Simulation summary

compound, symmetry, system, theory, remark, result
bare Cu(100) surface, -, "ordered monolayer of the carboxylic acid C12H22O2 (R-COOH → RCOO* + ½ H2, R = undec-10-enyl), 4.51 × 10¹⁴ molecules/cm², 2 per cell", BEEF-vdW on rev-vdW-DF2 geometries, not checked against measurements, "per-molecule reaction energy ΔEr (from the uncoated surface and gaseous reactant, ΔEr < 0 favorable) -1.39 eV; WF of the uncoated surface 4.73 eV"
aqueous cleavage of the Hf-N bond of Hf(NH2)3-NHHf(NH2)3 (a cluster model of a nitrogen-rich nitride of Hf) by H2O2 (keeping its O-O bond), -, "3 additional explicit waters, etchant concentration 1 mol/L, via initial coordination of the entering group to the metal", LC-ωPBE-D3(BJ)/SMD//B3LYP-D4, "this method missed its lab check; in ωB97M-V/SMD it lies below a neighboring minimum, so is no barrier from that side; includes the metal's uptake of water; the metal may hold too few waters; forms with a further bridge, which can be much lower, were left out", ΔG of TS1 for Hf-O bond formation at 25 °C with respect to the separate reactants -353.9 kJ mol⁻¹
ZrB2, P6/mmm, "Pt on Zr's site, rich limits set by the pure elements or spontaneous vacancies, ignoring other compounds", optB86b-vdW on r2SCAN geometries, not checked against measurements; may not be converged with the cell's size, "defect formation energy of dissolved Pt, Zr-rich chemical potentials, bulk Pt reference 5.52 eV; defect formation energy of dissolved Pt, B-rich chemical potentials, bulk Pt reference 2.36 eV"
bimolecular gas-phase exchange VCl₄ + SiH₂Cl₂ → VHCl₃ + SiHCl₃, -, -, transition-state theory with Eckart tunneling on PW6B95-D3(BJ)//ωB97X-D3(BJ), not checked against measurements, log₁₀ of the rate coefficient in cm³ molecule⁻¹ s⁻¹ at 100 °C in the high-pressure limit -27.3; log₁₀ of the rate coefficient in cm³ molecule⁻¹ s⁻¹ at 200 °C in the high-pressure limit -24.6; log₁₀ of the rate coefficient in cm³ molecule⁻¹ s⁻¹ at 300 °C in the high-pressure limit -22.8; log₁₀ of the rate coefficient in cm³ molecule⁻¹ s⁻¹ at 400 °C in the high-pressure limit -21.6